{"formula": "adsorbate-free Ir (111) facet", "case": "surface Ir atom (bonded to 9 Ir, and to Ti of the adsorbate; level with the adsorbate-free surface's top heavy atom) beside intact adsorbed TiF4, surface concentration Γ = 0.98 nm⁻²", "xc": "PBEsol ΔSCF on r²SCAN+rVV10 geometries", "remark": "its lab check passed, but had no case like this", "Ir 4f7/2 BE (vs. EF, one-point calibration to experiment) [eV]": 60.39, "ΔBE(Ir 4f7/2) vs. the substrate peak [eV]": -0.42}